Computed values

calcium nickel germanide CaNi2Ge2 [I4/mmm]
functional: RPBE + Boltzmann transport
remark: the same calculation in r2SCAN missed its lab check
electrical resistivity due to phonon scattering at 373 K, current along a: 27.6 μΩ·cm
electron-phonon resistivity at 373 K along [001]: 23.6 μΩ·cm
directionally averaged electron-phonon resistivity at 373 K: 26.1 μΩ·cm

D022 VNi3 [I4/mmm]
functional: PBEsol + Boltzmann transport
remark: the same calculation in r2SCAN missed its lab check
electrical resistivity due to phonon scattering at 373 K, current along a: 18.3 μΩ·cm
electron-phonon resistivity at 373 K along [001]: 17.6 μΩ·cm
directionally averaged electron-phonon resistivity at 373 K: 18.1 μΩ·cm

intermetallic Ca2MgPd2 [Immm]
functional: r2SCAN + Boltzmann transport
remark: this method missed its lab check
electrical resistivity due to phonon scattering at 373 K, current along a: 7.72 μΩ·cm
b-axis phonon-limited resistivity at 373 K: 9.12 μΩ·cm
electron-phonon resistivity at 373 K along [001]: 11.3 μΩ·cm
directionally averaged electron-phonon resistivity at 373 K: 9.15 μΩ·cm

T1-Mo5Si3
functional: r2SCAN + spin-orbit coupling + Boltzmann transport
remark: the same calculation in r2SCAN missed its lab check; the mean free path is too short for Boltzmann transport to be reliable
electrical resistivity due to phonon scattering at 373 K, current along a: 53.9 μΩ·cm
electron-phonon resistivity at 373 K along [001]: 64.6 μΩ·cm
directionally averaged electron-phonon resistivity at 373 K: 57.0 μΩ·cm

niobium sulfide NbS [P-6m2]
functional: r2SCAN + Boltzmann transport
remark: this method missed its lab check
electrical resistivity due to phonon scattering at 373 K, current along a: 30.4 μΩ·cm
electron-phonon resistivity at 373 K along [001]: 16.9 μΩ·cm
directionally averaged electron-phonon resistivity at 373 K: 24.0 μΩ·cm

intermetallic CaZn5 [P6/mmm]
functional: RPBE + Boltzmann transport
remark: the same calculation in r2SCAN missed its lab check
electrical resistivity due to phonon scattering at 373 K, current along a: 23.3 μΩ·cm
electron-phonon resistivity at 373 K along [001]: 15.0 μΩ·cm
directionally averaged electron-phonon resistivity at 373 K: 19.7 μΩ·cm

intermetallic PdCd [P4/mmm]
functional: PBEsol + Boltzmann transport
remark: the same calculation in r2SCAN missed its lab check
electrical resistivity due to phonon scattering at 373 K, current along a: 5.26 μΩ·cm
electron-phonon resistivity at 373 K along [001]: 2.64 μΩ·cm
directionally averaged electron-phonon resistivity at 373 K: 3.95 μΩ·cm

strontium nickel germanide SrNi2Ge [P63/mmc]
functional: r2SCAN + Boltzmann transport
remark: this method missed its lab check
electrical resistivity due to phonon scattering at 373 K, current along a: 10.0 μΩ·cm
electron-phonon resistivity at 373 K along [001]: 152 μΩ·cm
directionally averaged electron-phonon resistivity at 373 K: 14.5 μΩ·cm

calcium rhodium germanide CaRh2Ge2 [I4/mmm]
functional: RPBE + Boltzmann transport
remark: the same calculation in r2SCAN missed its lab check
electrical resistivity due to phonon scattering at 373 K, current along a: 24.0 μΩ·cm
electron-phonon resistivity at 373 K along [001]: 13.2 μΩ·cm
directionally averaged electron-phonon resistivity at 373 K: 18.9 μΩ·cm

palladium boride Pd2B [Pnnm]
functional: r2SCAN + Boltzmann transport
remark: this method missed its lab check
electrical resistivity due to phonon scattering at 373 K, current along a: 13.3 μΩ·cm
b-axis phonon-limited resistivity at 373 K: 9.89 μΩ·cm
electron-phonon resistivity at 373 K along [001]: 29.4 μΩ·cm
directionally averaged electron-phonon resistivity at 373 K: 14.3 μΩ·cm

lutetium silicide LuSi [Cmcm]
functional: r2SCAN + spin-orbit coupling + Boltzmann transport
remark: the same calculation in r2SCAN missed its lab check
electrical resistivity due to phonon scattering at 373 K, current along a: 67.3 μΩ·cm
b-axis phonon-limited resistivity at 373 K: 40.8 μΩ·cm
electron-phonon resistivity at 373 K along [001]: 12.3 μΩ·cm
directionally averaged electron-phonon resistivity at 373 K: 24.8 μΩ·cm

NiAs-type NiBi
functional: RPBE + Boltzmann transport
remark: the same calculation in r2SCAN missed its lab check
electrical resistivity due to phonon scattering at 373 K, current along a: 12.8 μΩ·cm
electron-phonon resistivity at 373 K along [001]: 18.8 μΩ·cm
directionally averaged electron-phonon resistivity at 373 K: 14.3 μΩ·cm